Calculated properties

compound & space group & system & theory & remark & result \\
\hline
LaIrO4 & P21/c & - & DFT-PBEsol & - & lowest zone-center optical phonon frequency (negative if imaginary) 30.25 1/cm \\
Li2Ag2TiS4 & I-42m & V substituting for Ti, 1 in 4 & RS-DDH & - & calculated largest energy gap near the Fermi level 2.259 eV; calculated energy gap between occupied and unoccupied states 2.259 eV; total magnetic moment per cell 1 Bohr magnetons; largest local spin magnetic moment μ$_{spin}$ 0.976 Bohr magnetons \\
MgB4 & Pnma & Fe substituting for B (6-fold site), 1 in 32 & TM & doubtful & total magnetic moment per cell 0.013 Bohr magnetons; largest local spin magnetic moment μ$_{spin}$ 0.008 Bohr magnetons \\
Sc2RuNi & Fm-3m & neutral Ni-on-Ru antisite, 32-atom cell & WC & - & mean density of states in a window of roughly ±0.4 eV centred on E$_{F}$ 0.518 states/eV per atom \\
Ca3VN3 & Cmcm & - & PBEsol+DMFT & - & largest long-lived d-shell local moment in the paramagnetic state 0.053 Bohr magnetons; highest instantaneous on-site magnetic moment of the d electrons 1.516 Bohr magnetons \\
HfTa2TiSe8 & - & P substituting for Se (site 1 of 8) in a sheet, 1 in 32 & DFT-r2SCAN & doubtful: the cells may differ in a second way, such as a distortion that only some of them made, so their differences needn't come from the stated change & substitution energy 0.86 eV \\
Lu$_{2}$Au$_{2}$In & P4/mbm & (100) surface plane, 3.9 Å thick film & PET-OMat-S (machine-learned potential) & - & specific surface energy 1.11 J/m² \\
Hg$_{2}$Mg$_{3}$ZnSSe$_{5}$ & Cm & - & HSE12 & - & calculated E$_{g}$ 2.14 eV \\
Mg$_{2}$SiO$_{4}$ (magnesium orthosilicate) & Fddd & (010) surface plane, 11.6 Å thick film & DFT-HSE06 & - & E$_{vac}$ − E$_{CBM}$ 3.03 eV \\
ZrNbNO$_{3}$ & P2$_{1}$ & (100) surface plane, 10.0 Å thick film & HISS & - & E$_{vac}$ − E$_{CBM}$ 3.93 eV \\
TaNbCrFe & P4mm & - & DFT-PBEsol & - & lowest zone-center optical phonon frequency (negative if imaginary) 100.5 1/cm \\
La$_{2}$Pd$_{3}$AuSb$_{4}$ & P$\bar{4}$m2 & neutral gold-on-lanthanum antisite defect, supercell of 30 atoms & DFT-r2SCAN & - & average outward breathing displacement of the defect's nearest neighbours 0.019 Å; displacement d$_{max}$ of the most displaced host atom 0.186 Å \\
EuHBr (europium hydride bromide) & P4/nmm & sulfur atom occupying a bromine lattice site, 1 in every 8 substituted & DFT-PBEsol & - & substitution energy -0.06 eV \\
Sc$_{2}$Cu$_{2}$Sn & P4/mbm & (101) surface plane, 6.2 Å thick film & DFT-r2SCAN & - & specific surface energy 1.47 J/m² \\
MnFeAs & P$\bar{6}$2m & phosphorus atom occupying an arsenic lattice site (next to 6 Fe and 3 Mn), 1 in every 9 substituted & PBEsol+DMFT & - & largest long-lived d-shell local moment in the paramagnetic state 3.003 Bohr magnetons; highest instantaneous on-site magnetic moment of the d electrons 3.267 Bohr magnetons \\
TiMoN & P4/nmm & - & DFT-r2SCAN & - & mean density of states in a window of roughly ±0.4 eV centred on E$_{F}$ 0.536 states/eV per atom \\